Simulation summary

Calculations on a Sn_Hf center in m-HfO₂ (M_tot = 0 μ_B at q = 0, M_tot = 1 μ_B at q = -1) with DD-r²SCAN + one-dimensional multiphonon theory with HSE06 coupling (remark: one charge is never the lowest (negative U); from an extrapolated curve; near or past the s-wave limit, so it only shows fast capture; such values missed their lab check badly, and real capture can be far faster) yield an electron capture cross section by direct multiphonon emission at 300 K for the defect in charge state 0 of 7.9e-14 cm².